Calculated properties

titanium(IV) selenide (TiSe₂), 2D sheet
functional: DFT (LDA)
remark: doubtful
DOS near E_F (about ±0.2 eV): 0.262 states/eV per atom